Computed values

Compound & Space group & Functional & Remark & E$_{form}$ [eV per atom] \\
\hline
As$_{2}$B$_{5}$P$_{2}$Sb & Imm2, No. 44 & PBEsol & - & -0.04 \\
Al$_{3}$Eu$_{2}$Zn & R$\bar{3}$m, No. 166 & MACE-MPA-0 (machine-learned potential) & - & -0.38 \\
ZrSnGe2O8 & Cmmm & PBEsol & - & -2.13 \\
N$_{2}$RuTa & P$\bar{6}$m2, No. 187 & LDA & doubtful: it includes the strain energy of another functional's geometry & -0.46 \\